According to DFT-PBE, the (101) surface of Bi2O2Te (I4/mmm) (11.3 Å film) has an electron affinity χ of 3.27 eV.

According to DFT-r2SCAN, a Ge-on-Mn substitution (Ge(Mn)) in Ir₄Mn₃Al (#229) (site fraction 1/12) (remark: doubtful: it includes the strain energy of another functional's geometry) has a substitutional energy of 0.11 eV.